- Ta7Ni (Im-3m): HSE06 (remark: without LO-TO splitting) highest-frequency Γ mode without LO–TO splitting 194 cm-1
- Be4CdTe5 (I-4m2): GFN1-xTB (tight binding) (remark: without LO-TO splitting) highest-frequency Γ mode without LO–TO splitting 635 cm-1
- Cu2NiSn3 (Cmmm): PET-OMat-S (machine-learned potential) (remark: without LO-TO splitting) highest-frequency Γ mode without LO–TO splitting 202 cm-1
- Pd2AuCoSn4 (P-3m1): PBEsol (remark: without LO-TO splitting) highest-frequency Γ mode without LO–TO splitting 242 cm-1
- Hf3C2N (P-3m1): PBEsol (remark: without LO-TO splitting) highest-frequency Γ mode without LO–TO splitting 658 cm-1
- C4H8N2Se4 (C2/m): r2SCAN+D3(BJ) (remark: without LO-TO splitting) highest-frequency Γ mode without LO–TO splitting 3222 cm-1
- Al4Ta3NbO16 (C2): MACE-MPA-0 (machine-learned potential) (remark: without LO-TO splitting) highest-frequency Γ mode without LO–TO splitting 847 cm-1
- PbPo (lead polonide) (F-43m): HSE06 (remark: without LO-TO splitting) highest-frequency Γ mode without LO–TO splitting 89 cm-1
- GaAlAs2 (P-4m2): PBEsol (remark: without LO-TO splitting) highest-frequency Γ mode without LO–TO splitting 383 cm-1
- Fe3Pd2Ni (Imma): PET-OMat-S (machine-learned potential) (remark: without LO-TO splitting) highest-frequency Γ mode without LO–TO splitting 250 cm-1
- YSc2Pd3 (P4/mmm): PET-OMat-S (machine-learned potential) (remark: without LO-TO splitting) highest-frequency Γ mode without LO–TO splitting 231 cm-1
- hcp lutecium, -1.5% uniaxial strain parallel to [11-20]: HSE06 (remark: without LO-TO splitting) highest-frequency Γ mode without LO–TO splitting 123 cm-1
- TiNbPt14 (P-1): SevenNet-0 (machine-learned potential) (remark: without LO-TO splitting) highest-frequency Γ mode without LO–TO splitting 170 cm-1
- C5H4N2O2 (P21/m), under 2 GPa: rVV10 (remark: without LO-TO splitting) highest-frequency Γ mode without LO–TO splitting 3215 cm-1
- TaTcIrGa (P42/mmc): PET-OMAD-S (machine-learned potential) (remark: without LO-TO splitting) highest-frequency Γ mode without LO–TO splitting 239 cm-1
- K2Ga2IBr5 (P1): PBEsol (remark: without LO-TO splitting) highest-frequency Γ mode without LO–TO splitting 210 cm-1
- Ta4SiC2P (P-6m2): PET-OMat-S (machine-learned potential) (remark: without LO-TO splitting) highest-frequency Γ mode without LO–TO splitting 625 cm-1
- ZrPt2Si2 (I4/mmm): SevenNet-l3i5 (machine-learned potential) (remark: without LO-TO splitting) highest-frequency Γ mode without LO–TO splitting 509 cm-1
- GaAl2P3 (P3m1), +1.6% uniaxial strain along [0001]: PBEsol (remark: without LO-TO splitting) highest-frequency Γ mode without LO–TO splitting 433 cm-1
- Ta2Si5C7 (R3m): PET-OMat-S (machine-learned potential) (remark: without LO-TO splitting) highest-frequency Γ mode without LO–TO splitting 836 cm-1
- Ir9Pt (P-6m2): MACE-MPA-0 (machine-learned potential) (remark: without LO-TO splitting) highest-frequency Γ mode without LO–TO splitting 175 cm-1
- Zn2OSe (P4/nmm): SevenNet-l3i5 (machine-learned potential) (remark: without LO-TO splitting) highest-frequency Γ mode without LO–TO splitting 426 cm-1
- SnHgSe2 (P4/mmm): PBEsol (remark: without LO-TO splitting) highest-frequency Γ mode without LO–TO splitting 133 cm-1
- Ag4Cu5 (I4/mmm): EAM (force field) (remark: doubtful: it relaxed to a cell whose proportions differ from the given one's by over 8%; without LO-TO splitting) highest-frequency Γ mode without LO–TO splitting 230 cm-1
- C7H9N (C2/c): r2SCAN+D3(BJ) (remark: without LO-TO splitting) highest-frequency Γ mode without LO–TO splitting 3142 cm-1
- Ge2STe (R3m), ε_biax = +1.5% in the (0001) plane: PBEsol (remark: without LO-TO splitting) highest-frequency Γ mode without LO–TO splitting 199 cm-1
- Zn3SeTe2 (I-4m2): r²SCAN (remark: without LO-TO splitting) highest-frequency Γ mode without LO–TO splitting 207 cm-1
- Sn4GeTe5 (R-3m): PBEsol (remark: without LO-TO splitting) highest-frequency Γ mode without LO–TO splitting 144 cm-1
- Fr3NaBrCl3 (Amm2): PBEsol (remark: without LO-TO splitting) highest-frequency Γ mode without LO–TO splitting 155 cm-1
- CeCu2Si2 (I4/mmm), under 12 GPa: r²SCAN (remark: without LO-TO splitting) highest-frequency Γ mode without LO–TO splitting 491 cm-1
- Cu3Co4Ru (Cm): PET-OMat-S (machine-learned potential) (remark: without LO-TO splitting) highest-frequency Γ mode without LO–TO splitting 275 cm-1
- Co6AgRu2Al6 (Fmmm): PET-OMat-S (machine-learned potential) (remark: without LO-TO splitting) highest-frequency Γ mode without LO–TO splitting 337 cm-1